TiPtNiZn [I-4m2] / PBEsol / elastic constant C13 167.9 GPa / elastic constant C33 290.6 GPa / elastic constant C44 95.91 GPa / Drude plasma energy (mean over directions) 1.608 eV / Drude plasma energy (in the basal plane) 1.752 eV / Drude plasma energy (along c) 1.273 eV
MgTiN₂ [R-3m] / HSE06 / lattice constant a 2.999 Å / lattice constant c 14.91 Å / density 4.297 g/cm³ / mean distance to the nearest neighbour 2.101 Å / mean distance from Ti to its 6 nearest neighbours 2.069 Å
TiRuCu [I4mm] / PBEsol / volume 13.5 Å³/atom
Cu₃AgCl₄ [I-42m] / MACE-MPA-0 (machine-learned potential) (remark: without LO-TO splitting) / highest zone-center phonon frequency 212 cm-1